Within LDA, rhombohedral intermetallic NaHg in R-3m (remark: doubtful: it includes the strain energy of another functional's geometry) is found to have a relative total energy (Cmcm phase taken as zero) of 110.7 meV atom⁻¹.
Within r²SCAN, Ta2W3Sn in Cmmm is found to have a theoretical band-gap energy of 0.00 eV.